Q: What does r2SCAN meta-GGA give for Y₅N [R3̄m]?
A: The vibrational free energy at 50 K is 29 meV atom⁻¹, the vibrational free energy at 100 K is 25 meV atom⁻¹, the vibrational free energy at 200 K is 4 meV atom⁻¹, the vibrational free energy at 298 K is -27 meV atom⁻¹, the vibrational free energy at 600 K is -168 meV atom⁻¹ and the vibrational free energy at 1000 K is -413 meV atom⁻¹.

Task: estimate the r2SCAN+U result for Ba2Co2ClF7 [P21/m].
Answer: vibrational free energy at 50 K 39 meV atom⁻¹, vibrational free energy at 100 K 36 meV atom⁻¹, vibrational free energy at 200 K 20 meV atom⁻¹, vibrational free energy at 298 K -6 meV atom⁻¹, vibrational free energy at 600 K -126 meV atom⁻¹ and vibrational free energy at 1000 K -345 meV atom⁻¹

Q: What does r2SCAN meta-GGA give for AuAgSe₄ [P2/c]?
A: The vibrational free energy at 50 K is 22 meV atom⁻¹, the vibrational free energy at 100 K is 16 meV atom⁻¹, the vibrational free energy at 200 K is -11 meV atom⁻¹, the vibrational free energy at 298 K is -49 meV atom⁻¹, the vibrational free energy at 600 K is -209 meV atom⁻¹ and the vibrational free energy at 1000 K is -482 meV atom⁻¹.

Q: What does r2SCAN+U give for MnZnP₂O₇ [P2₁/c]?
A: The vibrational free energy at 50 K is 89 meV atom⁻¹, the vibrational free energy at 100 K is 88 meV atom⁻¹, the vibrational free energy at 200 K is 80 meV atom⁻¹, the vibrational free energy at 298 K is 66 meV atom⁻¹, the vibrational free energy at 600 K is -10 meV atom⁻¹ and the vibrational free energy at 1000 K is -162 meV atom⁻¹.